Relaxed structures from a DFT study of these cases, among others:
- a bilayer of SnSSe (S-Sn-Se from the bottom) in AbC AbC stacking; sites lettered from the bottom, anions in capitals
- a bilayer of SnSSe (S-Sn-Se from the bottom) in AbC BcA stacking; sites lettered from the bottom, anions in capitals
- a bilayer of SnSSe (S-Sn-Se from the bottom) midway between AbC AbC and AbC BcA stacking; sites lettered from the bottom, anions in capitals
- a bilayer of SnSSe (S-Sn-Se from the bottom) in AbC CaB stacking; sites lettered from the bottom, anions in capitals
- a bilayer of SnSSe (S-Sn-Se from the bottom) sliding from AbC AbC to AbC BcA stacking; sites lettered from the bottom, anions in capitals
- a bilayer of SnSSe (S-Sn-Se from the bottom) with its upper layer shifted 1/6 of the cell's long diagonal from AbC CaB stacking; sites lettered from the bottom, anions in capitals
- a bilayer of SnSSe (S-Sn-Se from the bottom) with its upper layer shifted 5/12 of the cell's long diagonal from AbC CaB stacking; sites lettered from the bottom, anions in capitals
- a bilayer of SnSSe (S-Sn-Se from the bottom) with its upper layer shifted 7/12 of the cell's long diagonal from AbC CaB stacking; sites lettered from the bottom, anions in capitals

They can include metastable forms, forms that only their symmetry keeps from distorting, and reference structures, such as a clean host or a free molecule. Many lattices were held, and may come from another functional.

A free-standing sheet (2 S, 2 Se and 2 Sn atoms), relaxed in r2SCAN+rVV10:
6
Lattice="3.2357 -1.8681 0 3.2357 1.8681 0 0 0 24" pbc="T T F"
S 0 0 7.04
Sn 2.157 0 8.488
Se 4.314 0 10.089
S 4.314 0 13.911
Sn 0 0 15.359
Se 2.157 0 16.959

A free-standing sheet (2 S, 2 Se and 2 Sn atoms), relaxed in r2SCAN+rVV10 with the layers' lateral shift held:
6
Lattice="3.2357 -1.8681 0 3.2357 1.8681 0 0 0 24" pbc="T T F"
S 0.007 0 7.193
Sn 2.161 0 8.64
Se 4.304 0 10.241
S 5.403 0 13.759
Sn 1.075 0 15.207
Se 3.229 0 16.807

A free-standing sheet (2 S, 2 Se and 2 Sn atoms), relaxed in r2SCAN+rVV10:
6
Lattice="3.2357 -1.8681 0 3.2357 1.8681 0 0 0 24" pbc="T T F"
S 0 0 7.41
Sn 2.157 0 8.857
Se 4.314 0 10.457
S 0 0 13.542
Sn 2.157 0 14.991
Se 4.314 0 16.59

A free-standing sheet (2 S, 2 Se and 2 Sn atoms), relaxed in r2SCAN+rVV10 with the layers' lateral shift held:
6
Lattice="3.2357 -1.8681 0 3.2357 1.8681 0 0 0 24" pbc="T T F"
S 6.466 0 7.369
Sn 2.154 0 8.816
Se 4.323 0 10.417
S 0.53 0 13.582
Sn 2.699 0 15.031
Se 4.86 0 16.631

A free-standing sheet (2 S, 2 Se and 2 Sn atoms), relaxed in r2SCAN+rVV10 with the layers' lateral shift held:
6
Lattice="3.2357 -1.8681 0 3.2357 1.8681 0 0 0 24" pbc="T T F"
S 6.467 0 7.324
Sn 2.155 0 8.771
Se 4.32 0 10.372
S 1.072 0 13.628
Sn 3.238 0 15.076
Se 5.397 0 16.676

A free-standing sheet (2 S, 2 Se and 2 Sn atoms), relaxed in r2SCAN+rVV10 with the layers' lateral shift held:
6
Lattice="3.2357 -1.8681 0 3.2357 1.8681 0 0 0 24" pbc="T T F"
S 6.47 0 7.34
Sn 2.157 0 8.786
Se 4.315 0 10.386
S 1.617 0 13.614
Sn 3.775 0 15.061
Se 5.933 0 16.66

A free-standing sheet (2 S, 2 Se and 2 Sn atoms), relaxed in r2SCAN+rVV10:
6
Lattice="3.2357 -1.8681 0 3.2357 1.8681 0 0 0 24" pbc="T T F"
S 0 0 7.363
Sn 2.157 0 8.809
Se 4.314 0 10.409
S 2.157 0 13.591
Sn 4.314 0 15.038
Se 0 0 16.637

A free-standing sheet (2 S, 2 Se and 2 Sn atoms), relaxed in r2SCAN+rVV10 with the layers' lateral shift held:
6
Lattice="3.2357 -1.8681 0 3.2357 1.8681 0 0 0 24" pbc="T T F"
S 6.467 0 7.18
Sn 2.155 0 8.627
Se 4.321 0 10.228
S 3.229 0 13.772
Sn 5.395 0 15.22
Se 1.082 0 16.82

A free-standing sheet (2 S, 2 Se and 2 Sn atoms), relaxed in rev-vdW-DF2:
6
Lattice="3.2545 -1.879 0 3.2545 1.879 0 0 0 24" pbc="T T F"
S 0 0 7.049
Sn 2.17 0 8.517
Se 4.339 0 10.144
S 4.339 0 13.857
Sn 0 0 15.326
Se 2.17 0 16.951

A free-standing sheet (2 S, 2 Se and 2 Sn atoms), relaxed in rev-vdW-DF2 with the layers' lateral shift held:
6
Lattice="3.2545 -1.879 0 3.2545 1.879 0 0 0 24" pbc="T T F"
S 0.009 0 7.205
Sn 2.175 0 8.672
Se 4.326 0 10.299
S 5.438 0 13.701
Sn 1.08 0 15.171
Se 3.245 0 16.795

A free-standing sheet (2 S, 2 Se and 2 Sn atoms), relaxed in rev-vdW-DF2:
6
Lattice="3.2545 -1.879 0 3.2545 1.879 0 0 0 24" pbc="T T F"
S 0 0 7.453
Sn 2.17 0 8.92
Se 4.339 0 10.545
S 0 0 13.453
Sn 2.17 0 14.925
Se 4.339 0 16.548

A free-standing sheet (2 S, 2 Se and 2 Sn atoms), relaxed in rev-vdW-DF2 with the layers' lateral shift held:
6
Lattice="3.2545 -1.879 0 3.2545 1.879 0 0 0 24" pbc="T T F"
S 6.5 0 7.408
Sn 2.165 0 8.875
Se 4.353 0 10.501
S 0.528 0 13.498
Sn 2.716 0 14.969
Se 4.891 0 16.592

A free-standing sheet (2 S, 2 Se and 2 Sn atoms), relaxed in rev-vdW-DF2 with the layers' lateral shift held:
6
Lattice="3.2545 -1.879 0 3.2545 1.879 0 0 0 24" pbc="T T F"
S 6.502 0 7.347
Sn 2.167 0 8.814
Se 4.35 0 10.439
S 1.074 0 13.56
Sn 3.257 0 15.03
Se 5.432 0 16.654

A free-standing sheet (2 S, 2 Se and 2 Sn atoms), relaxed in rev-vdW-DF2 with the layers' lateral shift held:
6
Lattice="3.2545 -1.879 0 3.2545 1.879 0 0 0 24" pbc="T T F"
S 6.506 0 7.346
Sn 2.169 0 8.812
Se 4.342 0 10.437
S 1.624 0 13.562
Sn 3.797 0 15.032
Se 5.97 0 16.655

A free-standing sheet (2 S, 2 Se and 2 Sn atoms), relaxed in rev-vdW-DF2:
6
Lattice="3.2545 -1.879 0 3.2545 1.879 0 0 0 24" pbc="T T F"
S 0 0 7.369
Sn 2.17 0 8.835
Se 4.339 0 10.459
S 2.17 0 13.54
Sn 4.339 0 15.009
Se 0 0 16.632

A free-standing sheet (2 S, 2 Se and 2 Sn atoms), relaxed in rev-vdW-DF2 with the layers' lateral shift held:
6
Lattice="3.2545 -1.879 0 3.2545 1.879 0 0 0 24" pbc="T T F"
S 6.505 0 7.183
Sn 2.167 0 8.65
Se 4.347 0 10.276
S 3.248 0 13.724
Sn 5.427 0 15.193
Se 1.089 0 16.817

A free-standing sheet (1 S, 1 Se and 1 Sn atoms), relaxed in rev-vdW-DF2:
3
Lattice="3.2545 -1.879 0 3.2545 1.879 0 0 0 24" pbc="T T F"
S 0 0 10.455
Sn 2.17 0 11.922
Se 4.339 0 13.545

A free-standing sheet (2 S, 2 Se and 2 Sn atoms), relaxed in optB86b-vdW:
6
Lattice="3.2483 -1.8754 0 3.2483 1.8754 0 0 0 24" pbc="T T F"
S 0 0 7.05
Sn 2.166 0 8.519
Se 4.331 0 10.146
S 4.331 0 13.855
Sn 0 0 15.325
Se 2.166 0 16.95

A free-standing sheet (2 S, 2 Se and 2 Sn atoms), relaxed in optB86b-vdW with the layers' lateral shift held:
6
Lattice="3.2483 -1.8754 0 3.2483 1.8754 0 0 0 24" pbc="T T F"
S 0.009 0 7.203
Sn 2.17 0 8.671
Se 4.317 0 10.298
S 5.428 0 13.702
Sn 1.078 0 15.172
Se 3.239 0 16.797

A free-standing sheet (2 S, 2 Se and 2 Sn atoms), relaxed in optB86b-vdW:
6
Lattice="3.2483 -1.8754 0 3.2483 1.8754 0 0 0 24" pbc="T T F"
S 0 0 7.446
Sn 2.166 0 8.913
Se 4.331 0 10.539
S 0 0 13.459
Sn 2.166 0 14.931
Se 4.331 0 16.555

A free-standing sheet (2 S, 2 Se and 2 Sn atoms), relaxed in optB86b-vdW with the layers' lateral shift held:
6
Lattice="3.2483 -1.8754 0 3.2483 1.8754 0 0 0 24" pbc="T T F"
S 6.488 0 7.4
Sn 2.161 0 8.867
Se 4.344 0 10.493
S 0.528 0 13.505
Sn 2.711 0 14.977
Se 4.882 0 16.601

A free-standing sheet (2 S, 2 Se and 2 Sn atoms), relaxed in optB86b-vdW with the layers' lateral shift held:
6
Lattice="3.2483 -1.8754 0 3.2483 1.8754 0 0 0 24" pbc="T T F"
S 6.49 0 7.34
Sn 2.163 0 8.808
Se 4.34 0 10.433
S 1.073 0 13.566
Sn 3.251 0 15.037
Se 5.421 0 16.661

A free-standing sheet (2 S, 2 Se and 2 Sn atoms), relaxed in optB86b-vdW with the layers' lateral shift held:
6
Lattice="3.2483 -1.8754 0 3.2483 1.8754 0 0 0 24" pbc="T T F"
S 6.494 0 7.341
Sn 2.165 0 8.808
Se 4.334 0 10.433
S 1.621 0 13.566
Sn 3.79 0 15.036
Se 5.958 0 16.659

A free-standing sheet (2 S, 2 Se and 2 Sn atoms), relaxed in optB86b-vdW:
6
Lattice="3.2483 -1.8754 0 3.2483 1.8754 0 0 0 24" pbc="T T F"
S 0 0 7.367
Sn 2.166 0 8.833
Se 4.331 0 10.458
S 2.166 0 13.541
Sn 4.331 0 15.011
Se 0 0 16.634

A free-standing sheet (2 S, 2 Se and 2 Sn atoms), relaxed in optB86b-vdW with the layers' lateral shift held:
6
Lattice="3.2483 -1.8754 0 3.2483 1.8754 0 0 0 24" pbc="T T F"
S 6.492 0 7.181
Sn 2.162 0 8.649
Se 4.338 0 10.276
S 3.241 0 13.724
Sn 5.417 0 15.194
Se 1.087 0 16.819

A free-standing sheet (1 S, 1 Se and 1 Sn atoms), relaxed in optB86b-vdW:
3
Lattice="3.2483 -1.8754 0 3.2483 1.8754 0 0 0 24" pbc="T T F"
S 0 0 10.455
Sn 2.166 0 11.922
Se 4.331 0 13.545

A free-standing sheet (2 S, 2 Se and 2 Sn atoms), relaxed in LDA:
6
Lattice="3.2009 -1.848 0 3.2009 1.848 0 0 0 24" pbc="T T F"
S 0 0 7.119
Sn 2.134 0 8.57
Se 4.268 0 10.176
S 4.268 0 13.824
Sn 0 0 15.278
Se 2.134 0 16.881

A free-standing sheet (2 S, 2 Se and 2 Sn atoms), relaxed in LDA with the layers' lateral shift held:
6
Lattice="3.2009 -1.848 0 3.2009 1.848 0 0 0 24" pbc="T T F"
S 0.007 0 7.287
Sn 2.138 0 8.738
Se 4.256 0 10.344
S 5.347 0 13.655
Sn 1.063 0 15.11
Se 3.193 0 16.713

A free-standing sheet (2 S, 2 Se and 2 Sn atoms), relaxed in LDA:
6
Lattice="3.2009 -1.848 0 3.2009 1.848 0 0 0 24" pbc="T T F"
S 0 0 7.574
Sn 2.134 0 9.024
Se 4.268 0 10.632
S 0 0 13.366
Sn 2.134 0 14.825
Se 4.268 0 16.427

A free-standing sheet (2 S, 2 Se and 2 Sn atoms), relaxed in LDA with the layers' lateral shift held:
6
Lattice="3.2009 -1.848 0 3.2009 1.848 0 0 0 24" pbc="T T F"
S 6.391 0 7.524
Sn 2.129 0 8.974
Se 4.283 0 10.581
S 0.518 0 13.417
Sn 2.672 0 14.875
Se 4.813 0 16.477

A free-standing sheet (2 S, 2 Se and 2 Sn atoms), relaxed in LDA with the layers' lateral shift held:
6
Lattice="3.2009 -1.848 0 3.2009 1.848 0 0 0 24" pbc="T T F"
S 6.393 0 7.452
Sn 2.131 0 8.902
Se 4.28 0 10.508
S 1.054 0 13.491
Sn 3.204 0 14.946
Se 5.345 0 16.549

A free-standing sheet (2 S, 2 Se and 2 Sn atoms), relaxed in LDA with the layers' lateral shift held:
6
Lattice="3.2009 -1.848 0 3.2009 1.848 0 0 0 24" pbc="T T F"
S 6.398 0 7.446
Sn 2.133 0 8.895
Se 4.272 0 10.5
S 1.595 0 13.498
Sn 3.735 0 14.953
Se 5.873 0 16.554

A free-standing sheet (2 S, 2 Se and 2 Sn atoms), relaxed in LDA:
6
Lattice="3.2009 -1.848 0 3.2009 1.848 0 0 0 24" pbc="T T F"
S 0 0 7.476
Sn 2.134 0 8.924
Se 4.268 0 10.529
S 2.134 0 13.47
Sn 4.268 0 14.923
Se 0 0 16.525

A free-standing sheet (2 S, 2 Se and 2 Sn atoms), relaxed in LDA with the layers' lateral shift held:
6
Lattice="3.2009 -1.848 0 3.2009 1.848 0 0 0 24" pbc="T T F"
S 6.4 0 7.258
Sn 2.132 0 8.709
Se 4.272 0 10.315
S 3.197 0 13.685
Sn 5.337 0 15.139
Se 1.069 0 16.742

A free-standing sheet (1 S, 1 Se and 1 Sn atoms), relaxed in LDA:
3
Lattice="3.2009 -1.848 0 3.2009 1.848 0 0 0 24" pbc="T T F"
S 0 0 10.474
Sn 2.134 0 11.924
Se 4.268 0 13.526

A free-standing sheet (2 S, 2 Se and 2 Sn atoms), relaxed in r2SCAN+rVV10 with the layers' lateral shift held:
6
Lattice="3.2357 -1.8681 0 3.2357 1.8681 0 0 0 24" pbc="T T F"
S 3.233 1.862 7.267
Sn 2.156 -0.004 8.714
Se 4.318 0.01 10.315
S 1.074 0.457 13.685
Sn 3.237 0.47 15.133
Se 5.396 0.473 16.733
